First-principles data

Task: estimate the HSE06 result for Mg_B–Si_B in BN [No. 216] (charge +1, spin 1/2, about Cs symmetry, nucleus: N with 4 B at 1.56 to 1.57 Å, 2.32 Å from the atom with the most spin).
Answer: ¹⁴N A-tensor eigenvalue of smallest magnitude 0.85 MHz, ¹⁴N A-tensor eigenvalue of intermediate magnitude 0.94 MHz, largest-magnitude principal value of the ¹⁴N hyperfine tensor 15.0 MHz and core-polarization contribution to the ¹⁴N isotropic hyperfine coupling constant -4.54 MHz

Q: What does HSE06 give for N on O's site next to N on O's site in monoclinic ZrO2 [P21/c] (charge +2, spin 1, on the O site with 3 Zr at a mean 2.09 Å and the O site with 3 Zr at a mean 2.09 Å, about C1 symmetry, nucleus: N with 1 N at 1.26 Å and 3 Zr at 2.29 to 2.38 Å, part of the defect, 1.26 Å from the atom with the most spin) (remark: the ground state is unsure)?
A: The ¹⁴N A-tensor eigenvalue of smallest magnitude is -10.0 MHz, the ¹⁴N A-tensor eigenvalue of intermediate magnitude is 12.1 MHz, the largest-magnitude principal value of the ¹⁴N hyperfine tensor is 25.3 MHz and the core-polarization contribution to the ¹⁴N isotropic hyperfine coupling constant is -18.4 MHz.

Q: What does HSE06 give for B on Si's site next to N on O's site in Si2N2O [Cmc21] (charge -1, spin 1/2, about C1 symmetry, nucleus: N with 1 B at 1.51 Å and 1 Si at 1.69 Å, part of the defect and with the most spin)?
A: The ¹⁴N A-tensor eigenvalue of smallest magnitude is -9.49 MHz, the ¹⁴N A-tensor eigenvalue of intermediate magnitude is -11.0 MHz, the largest-magnitude principal value of the ¹⁴N hyperfine tensor is 106 MHz and the core-polarization contribution to the ¹⁴N isotropic hyperfine coupling constant is -38.5 MHz.

Task: estimate the HSE06 result for S_N–Zr_Al in AlN (charge 0, spin 1, about C3v symmetry, nucleus: N with 3 Al at 1.83 to 1.87 Å and 1 Zr at 2.12 Å, 2.12 Å from the atom with the most spin, mean of 3 alike).
Answer: ¹⁴N A-tensor eigenvalue of smallest magnitude 1.26 MHz, ¹⁴N A-tensor eigenvalue of intermediate magnitude -2.24 MHz, largest-magnitude principal value of the ¹⁴N hyperfine tensor -2.50 MHz and core-polarization contribution to the ¹⁴N isotropic hyperfine coupling constant -0.41 MHz

Task: estimate the HSE06 result for Sc_Ga–V_N in GaN (charge -1, spin 1, about Cs symmetry, nucleus: N with 4 Ga at 1.94 to 1.99 Å, 4.33 Å from the atom with the most spin, mean of 2 alike) (remark: the ground state is unsure).
Answer: ¹⁴N A-tensor eigenvalue of smallest magnitude 6.73 MHz, ¹⁴N A-tensor eigenvalue of intermediate magnitude 6.77 MHz, largest-magnitude principal value of the ¹⁴N hyperfine tensor 9.37 MHz and core-polarization contribution to the ¹⁴N isotropic hyperfine coupling constant -0.65 MHz